RuRhPt2Co2Al6 [I4mm] | SevenNet-0 (machine-learned potential) | Hill shear modulus: 42.57 GPa | Hill Young's modulus E_H: 118.8 GPa | highest Γ-point phonon frequency of the simulation cell: 353.2 cm⁻¹ | excess enthalpy over a mechanical mixture of P4mm RuPtCoAl3 and P4mm RhPtCoAl3: -4.244 meV per atom | VRH Poisson's ratio: 0.396 | polycrystalline longitudinal elastic wave velocity v_l: 5.201 km/s
PdTe [R3m], V_Te^{×}, periodic cell with 30 atoms | DFT-PBEsol | DOS within ~0.4 eV of E_F: 0.457 states/eV per atom
(100) SrLa4Te5 surface [I4/mmm], d_slab = 9.1 Å | AM05 (remark: doubtful: it includes the strain energy of another functional's geometry) | E_surf: 0.74 J/m²
(110) ordered In0.5Ga0.5As0.5Sb0.5 surface [P4mm], d_slab = 13.4 Å | MACE-MPA-0 (machine-learned potential) | E_surf: 0.16 J/m²